{"formula": "Sb", "sg": "Pm-3m", "xc": "r²SCAN+D4", "remark": "doubtful", "average DOS within approximately ±0.4 eV of the Fermi level [states/eV per atom]": 0.452}
{"formula": "Hf1 Sn1 Te4", "sg": "No. 74", "xc": "SCAN", "average DOS within approximately ±0.4 eV of the Fermi level [states/eV per atom]": 0.484}
{"formula": "ordered WSe0.5Te1.5", "sg": "No. 11", "xc": "r2SCAN", "average DOS within approximately ±0.4 eV of the Fermi level [states/eV per atom]": 0.219}
{"formula": "δ-LiV2O5", "xc": "AM05", "average DOS within approximately ±0.4 eV of the Fermi level [states/eV per atom]": 0.261}
{"formula": "CoNiSi4", "sg": "R-3m", "case": "+3% biaxial strain in the (10-10) plane", "xc": "MS2", "average DOS within approximately ±0.4 eV of the Fermi level [states/eV per atom]": 0.224}
{"formula": "Nb1 O4 Ru1", "sg": "No. 65", "xc": "r2SCAN", "average DOS within approximately ±0.4 eV of the Fermi level [states/eV per atom]": 0.476, "largest on-site spin moment [μ_B]": 0.570}
{"formula": "ordered Hf0.5Zr0.5C", "sg": "No. 227", "xc": "revPBE", "average DOS within approximately ±0.4 eV of the Fermi level [states/eV per atom]": 0.153}
{"formula": "Ca1 Cd1 O2", "sg": "No. 51", "case": "lattice fixed to that of CaPbO2", "xc": "PBEsol", "remark": "doubtful", "average DOS within approximately ±0.4 eV of the Fermi level [states/eV per atom]": 0.026}
{"formula": "Ga3 Hf5", "sg": "No. 193", "case": "biaxially strained by +1.2% in the (0001) plane", "xc": "r2SCAN", "average DOS within approximately ±0.4 eV of the Fermi level [states/eV per atom]": 0.649, "strain energy per atom [meV/atom]": 5.213, "average in-plane stress (tensile positive) [GPa]": 3.505}
{"formula": "Cu3Se2Te", "sg": "P3m1", "case": "+1% biaxial strain in the (0001) plane", "xc": "PBEsol", "average DOS within approximately ±0.4 eV of the Fermi level [states/eV per atom]": 0.348, "strain energy per atom [meV/atom]": 1.148}
{"formula": "ordered TiSi0.75Ge0.25", "sg": "No. 47", "case": "biaxially strained by +2% in the (010) plane", "xc": "PBEsol", "average DOS within approximately ±0.4 eV of the Fermi level [states/eV per atom]": 0.591, "average in-plane stress (tensile positive) [GPa]": 3.781}
{"formula": "Nb1 O4 Ti1", "sg": "No. 109", "xc": "PBE", "remark": "doubtful", "average DOS within approximately ±0.4 eV of the Fermi level [states/eV per atom]": 0.504, "spin polarization ratio near the Fermi energy [%]": 32.49}